Crystal  Symmetry  System  Method  Net spin on the atom (in its Voronoi cell) [electrons]
monoclinic HfO2  P21/c  In on Hf's site next to Nb on Hf's site, charge +1, spin 1/2, about C1 symmetry, nucleus: Hf with 7 O at 2.04 to 2.20 Å, 2.14 Å from the atom with the most spin  DD-PBE0 on HSE06 geometries  -0.014